Calculations on SrCa$_{3}$Mg$_{4}$Si$_{8}$O$_{24}$ (P2, no. 3) with DFT (r2SCAN) yield an electron occupation of the 3p subshell per silicon atom of 0.9, a centroid of the occupied Si 3p PDOS (E$_{VBM}$ = 0) of -4.26 eV, an electron occupation of the 2p subshell per oxygen atom of 5.3 and a centroid of the occupied O 2p PDOS (E$_{VBM}$ = 0) of -2.46 eV.